compound & space group & case & method & remark & result & experimental value \\
\hline
rhombohedral CuScAsCl & R3m & keeping the CuAlAsCl lattice & PBE+D3(BJ) & - & density of states within about 0.2 eV of the Fermi level 0.709 states/eV per atom & - \\
orthorhombic In$_3$PAs$_2$ & Pmm2 & +2% biaxial strain parallel to (001) & DFT-PBEsol & - & lowest optical phonon at the zone centre (negative if imaginary) 42.29 cm⁻¹ & - \\
high quartz (silica) & - & +3% biaxial strain parallel to (0001) & DFT-PBEsol & - & strain normal to the (0001) plane -3.718 % & - \\
rhombohedral Si$_2$CGe & R3m & - & revPBE & - & density of states within about 0.2 eV of the Fermi level 0.205 states/eV per atom & - \\
rhombohedral Ba$_4$TlCdSn$_2$ & R-3m & - & DFT (LDA) & doubtful: it includes the strain energy of another functional's geometry & formation energy -0.5 eV/atom & - \\
orthorhombic Ga$_3$AlP$_2$As$_2$ & Fmm2 & - & DFT-PBEsol & - & energy relative to the Pmm2 order 0.670 meV/atom & - \\
Heusler LuCu$_2$In & Fm-3m & - & DFT-PBE & - & lattice constant a 6.572 Å; density 9.754 g/cm³; mean distance to the nearest neighbour 2.846 Å; shortest distance from In to its first shell of neighbours 2.846 Å; longest distance from In to its first shell of neighbours 2.846 Å & a = 6.509 Å (MnCu2Al type) \\
monoclinic Mn$_2$AlSb & P2$_1$ & - & PET-OMat-S (machine-learned potential) & - & lowest optical phonon at the zone centre (negative if imaginary) 92.79 cm⁻¹ & - \\
MgZnAl4O8 & Cm & +1.5% biaxial strain in the (001) plane & DFT-r2SCAN & - & lattice constant a 17.18 Å; lattice constant b 3.105 Å; lattice constant c 5.213 Å; density 3.915 g/cm³; mean distance to the nearest neighbour 1.893 Å; shortest distance from Al to its first shell of neighbours 1.762 Å & - \\
hexagonal InSn & P6$_3$/mmc & - & MACE-MPA-0 (machine-learned potential) & - & volume 30 Å³/atom & - \\
tetragonal Ga$_7$AlP$_8$ & P-4m2 & -1.2% biaxial strain parallel to (001) & DFT-PBEsol & - & strain normal to the (001) plane 1.086 % & - \\
tetragonal Zr$_2$Al & I4/mcm & - & DFT-PBEsol & - & calculated band gap 0.0 eV & Zr2Al (phase not stated): band gap = 0 eV (metallic, no gap) \\
hexagonal lead selenide & P6$_3$/mmc & - & SCAN & - & calculated band gap 1.3 eV & PbSe (cubic, Fm-3m): band gap = 0.28 eV \\
orthorhombic Si$_3$N$_2$O$_3$ & Cmc2$_1$ & keeping the Ge$_3$N$_2$O$_3$ lattice & DFT (LDA) & doubtful & hole mass (harmonic mean over directions) 1.026 m_e & - \\
GaAlP2 & Cm & -1.2% uniaxial strain along [010] & PBEsol+D3(BJ) & - & hole mass (harmonic mean over directions) 0.340 m_e & - \\
hexagonal Ge$_3$Si$_3$N$_8$ & P-6 & -1% biaxial strain parallel to (0001) & DFT-PBE & - & volume 11 Å³/atom & - \\